DFT results

With r2SCAN+U, we obtain for monoclinic V2K2O5 (C2/m) a distance to the next valence band of its spin of 0.00 eV.

With r2SCAN+rVV10, we obtain for monoclinic Sc2CeRb3Te6 (C2/m) a distance to the next valence band of its spin of 0.66 eV and a distance to the valence top of the other spin of 0.61 eV.